According to PBEsol+DMFT, tetragonal intermetallic CoPt2Ni2 in I4mm has a maximum long-time d-shell magnetic moment in the paramagnetic phase of 1.480 μB and a maximum equal-time d-shell moment of 1.842 μB.